DFT results

(0001) trigonal HfTlSe2 surface (P-3m1) by r2SCAN+rVV10 → work function φ 2.72 eV
(1 1 2) orthorhombic In2IrLa surface (Cmcm) by PBEsol → work function φ 3.82 eV
(1 0 -1) monoclinic Au5Pd5Mn2 surface (C2/m) by r2SCAN → work function φ 4.66 eV
Pd5ZnP (P4/mmm), (111) surface by r2SCAN → work function φ 4.89 eV
(11-20) rhombohedral Ti3CrTe6 surface (R-3) by r2SCAN → work function φ 5.03 eV
Ca2Ni2Cu (Immm), (011) surface, no spin by r2SCAN+rVV10 → work function φ 2.90 eV
(10-12) Ni2In-type GaPtMn surface by r2SCAN → work function φ 4.53 eV
(01-11) trigonal Hf2AcN3 surface (P-3m1) by r2SCAN → work function φ 2.35 eV
(10-17) rhombohedral AlFe3Sc2 surface (R-3m) by r2SCAN → work function φ 3.61 eV
Sb8S3 (R-3m), (01-15) surface by r2SCAN+D4 → work function φ 4.43 eV
(0001) rhombohedral FeCuO3 surface (R-3) by r2SCAN → work function φ 5.65 eV
(0 1 2) orthorhombic Mg10BaLi2 surface (Fmmm) by r2SCAN → work function φ 3.35 eV